At the PBEsol level, Nb3CN2 (space group Amm2, #38) shows a B0 of 291 GPa. According to OFR2, Pt2B (space group P63/mmc) has a density of electronic states g(E) within roughly 0.2 eV on either side of the Fermi level of 0.568 states/eV per atom. According to r2SCAN, Mg6InSn (space group P4/mmm, #123) has a density of electronic states g(E) within roughly 0.2 eV on either side of the Fermi level of 0.399 states/eV per atom. According to PBEsol, Tl3OCl (space group C2/m, #12) (remark: doubtful: the gap is so narrow that the bands may be crossed or inverted) has a calculated Eg of 0.13 eV. According to TASK, ordered Sn0.5Ge0.25Si0.25 (space group Fmm2, #42) (-0.5% biaxial strain in the (100) plane) has a density of electronic states g(E) within roughly 0.2 eV on either side of the Fermi level of 0.019 states/eV per atom. According to MGGAC, Er2BiN2 (space group I4/mmm, #139) has a net spin moment of 1.19 μ_B/atom. According to r2SCAN, Ir2ZnZr (space group I4/mmm, #139) has a cell length a of 4.459 Å, a c of 6.296 Å, a volumetric mass density of 14.36 g/cc, a mean nearest-neighbour (NN) spacing of 2.729 Å and a mean Zr–neighbor distance (8 nearest neighbors) of 2.729 Å. According to TM, KGaH2 (space group Cmcm, #63) has a formation enthalpy of -0.25 eV atom⁻¹. According to HSE06, MoRu2Ni (space group P-6m2, #187) (at 4.5 GPa) has a V/N of 13.0 Å³ per atom. According to r2SCAN+D3(BJ), NaAcSeTe (space group R3m, #160) has an effective mass of electrons of 0.50 mₑ. At the WC level, ZrGeO4 (space group Cmmm, #65) shows a formation enthalpy of -2.53 eV atom⁻¹. At the r2SCAN level, Hf3TaNi2 (space group Fmm2, #42) shows a V/N of 17.0 Å³ per atom. At the PBEsol level, Rb2SiH6 (space group Fm-3m, #225) shows an effective mass of electrons of 0.43 mₑ. At the PBEsol level, SrCdOTe (space group P6_3mc, #186) shows a V/N of 25.1 Å³ per atom. According to PBEsol, NaLiMgCl4 (space group P2/m, #10) has a G_VRH of 13.97 GPa, an aggregate Young's modulus Y (VRH) of 34.67 GPa, a maximum phonon frequency at Γ (simulation cell) of 344.2 cm⁻¹, a mixing energy relative to Li2MgCl4 and Na2MgCl4 in the Cmmm structure of -1.050 meV atom⁻¹, an isotropic Poisson ratio (VRH) of 0.241 and a longitudinal acoustic velocity (polycrystalline average) of 4.342 km s⁻¹. At the rev-vdW-DF2 level, ordered GeSe0.5Te0.5 (space group R3m, #160) (+2% biaxial strain in the (0001) plane) shows a (0001) out-of-plane strain of -1.899 %.